Crystal	Case	Method	Wiberg index of the scissile Si–P bond to the leaving group	IAO-derived charge of the silicon center [e]	IAO-derived partial atomic charge on the P being displaced [e]	Wiberg bond index (WBI) for the incipient Si–O bond
second transition state in the aqueous oxidation of the Si-P bond of SiH2(OH)-PH2 (a cluster model of phosphorus-doped silicon) by peracetic acid	3 further explicit waters, etchant at 1 mol/L, multistep oxidation; at this point: Si-O forms	ωB97M-V/SMD//B3LYP-D4	0.82	1.02	0.94	0.06